Ta2Mo5 (#139) | DFT-PBEsol | energy of formation: -0.09 eV/atom
Al2PSbO8 (#65) | hybrid DFT (HSE06) | density: 5.134 g/cm³ | mean distance to the nearest neighbour: 1.789 Å | lattice constant a: 6.049 Å | lattice constant b: 6.283 Å | lattice constant c: 5.696 Å | mean distance from the P site to its 6 nearest neighbours: 1.724 Å